Simulation summary

amorphous SiO2 film surface with an areal OH density of 4.1/nm², reaction O-H* + HfCl4 → O-HfCl3* + HCl at a full inhibitor layer of 2,2,6,6-tetramethyl-3,5-heptanedione (enol) (bound by Hthd + OH* → C11H19O2* + H2O; 1.4 per nm²), less one molecule per cell,, supercell area of 1.45 nm² | r²SCAN+rVV10 (remark: one patch of a glass that a learned potential made; the slab has a lower form) | QTAIM charge of the reacting O atom at the transition state -1.48 e | QTAIM charge of the reacting H atom at the transition state 0.47 e | QTAIM charge of the reacting Hf atom at the transition state 2.55 e | QTAIM charge of the reacting Cl atom at the transition state -0.52 e
amorphous HfO2 film surface with an areal OH density of 6.7/nm², reaction Hf(MeCp)2Me2 → Hf(MeCp)2Me* + Me* (Hf(MeCp)2Me2 = dimethylbis(methylcyclopentadienyl)hafnium), supercell area of 1.19 nm² | r²SCAN+rVV10 (remark: one patch of a glass that a learned potential made; other bonds change too) | QTAIM charge of the reacting O atom at the transition state -1.30 e | QTAIM charge of the reacting C atom at the transition state -0.56 e
amorphous Al2O3 film surface with an areal OH density of 7.2/nm², reaction O-H* + Hf(NMe2)4 → O-Hf(NMe2)3* + HNMe2 (Hf(NMe2)4 = tetrakis(dimethylamido)hafnium) at a full inhibitor layer of acetic acid (bound by AcOH + OH* → C2H3O2* + H2O; 5.4 per nm²), supercell area of 1.11 nm² | r²SCAN+rVV10 (remark: one patch of a glass that a learned potential made; the reference layer relaxed to a lower form; the slab has a lower form) | QTAIM charge of the reacting O atom at the transition state -1.54 e | QTAIM charge of the reacting H atom at the transition state 0.55 e | QTAIM charge of the reacting Hf atom at the transition state 2.49 e | QTAIM charge of the reacting N atom at the transition state -1.21 e